H2 adsorbed on Ru(0001) precovered with 1.9 Me-amd per nm², 1.59 nm² cell, Me-amd: N,N'-dimethylacetamidinate by optB88-vdW//rev-vdW-DF2 (remark: the same calculation in rev-vdW-DF2 missed its lab check on clean surfaces; it may split as it lands; the clean surface's cell may differ in width) -> shift in adsorption energy vs. the clean surface (positive if weaker) 0.01 eV
Mo(C6H6)2 adsorbed on Mo(321) precovered with 10.8 O per nm², 1.67 nm² cell by RPBE//rev-vdW-DF2 (remark: the same calculation in rev-vdW-DF2 missed its lab check on clean surfaces; includes a transfer of charge that depends on the cell, and is probably overstated; an adsorbed state may be short-lived; it may split as it lands; an adsorbate's ring lies on the surface, and has nearly left its metal; it binds differently on the clean surface) -> shift in adsorption energy vs. the clean surface (positive if weaker) 2.24 eV